DFT results

DFT-r2SCAN predicts that Ti at the coincidence interface of Mo(110) with TiN(001) (one solute atom per 0.84 nm², matched at 12:10 surface cells, rotated by 26.2°, TiN strained by -1.9% and -4.1%) (remark: not checked against measurements; an idealized interface, with no sites tried inside the TiN; the fracture surfaces are metastable) has a free-surface segregation energy from a substitutional site in bulk Mo (negative if bound) (solute on the Mo fracture surface) of -0.21 eV.